{"formula": "CsBiS2", "sg": "R3m", "xc": "PBEsol", "electron band mass [m_0]": 0.22}
{"formula": "C8H7BrO2", "sg": "P-1", "case": "-2% biaxial strain in the (001) plane", "xc": "rVV10", "remark": "doubtful", "electron band mass [m_0]": 6.15}
{"formula": "TaO2", "sg": "I41/a", "case": "+4.5% shear strain between [110] and [001]", "xc": "mBEEF", "electron band mass [m_0]": 1.45}
{"formula": "NaCuCdS2", "sg": "P3m1", "case": "at 6 GPa", "xc": "LDA", "remark": "doubtful: the gap is so narrow that the bands may be inverted", "electron band mass [m_0]": 0.11}
{"formula": "C20H17N3O3", "sg": "P1", "case": "at 4 GPa", "xc": "r2SCAN+D3(BJ)", "remark": "doubtful: two programs disagree under rVV10", "electron band mass [m_0]": 4.82}
{"formula": "Al2TeS4", "sg": "C2/m", "case": "+3% shear strain between [010] and [100]", "xc": "GLLB-SC", "electron band mass [m_0]": 0.49}
{"formula": "Mg2CdZn2Se5", "sg": "I-4m2", "case": "+3.6% uniaxial strain along [100], other dimensions held", "xc": "r2SCAN", "electron band mass [m_0]": 0.15}
{"formula": "C8H5ClN4", "sg": "P-1", "xc": "HSE06+D3(BJ)", "electron band mass [m_0]": 2.07}
{"formula": "hcp argon", "xc": "rVV10", "electron band mass [m_0]": 0.54, "observed": "Ar (solid, Fm-3m): electron mass = 0.5 m_e (from Wannier series of Xe impurity, impurity exciton spectra)"}
{"formula": "cubic lead zirconium oxide", "xc": "LDA+U", "electron band mass [m_0]": 0.27}
{"formula": "Mg4Be3S6Se", "sg": "R3m", "xc": "r2SCAN", "electron band mass [m_0]": 0.42}
{"formula": "C5FeO5", "sg": "C2/c", "case": "at 2 GPa", "xc": "LDA", "electron band mass [m_0]": 4.22}